Calculated properties

According to r²SCAN+rVV10, interfacial Ni in the Mo(110)/two-layer graphene coincidence supercell (most stable site, one solute atom per 1.12 nm², matched at 16:22 surface cells, rotated by 6.2°, graphene strained by -0.1% and -2.6%) (remark: an idealized interface, with no sites tried inside the graphene) has a nearest C neighbour distance from the Ni solute of 2.11 angstrom, a nearest Mo neighbour distance from the Ni solute of 2.59 angstrom, a net atomic charge of the Ni solute (Bader) of -0.26 e and a Voronoi volume of the Ni solute of 13.4 Å^3.